With DD-RSH-CAM, we obtain for the Ir_Ge defect in rhombohedral germanium(II) telluride a closest iridium–tellurium distance, charge state +1 of 2.67 Å, an off-center displacement of Ir (charge state +1) of 0.28 Å, a closest iridium–germanium distance, charge state -3 of 2.45 Å and an off-center displacement of Ir (charge state -3) of 2.99 Å.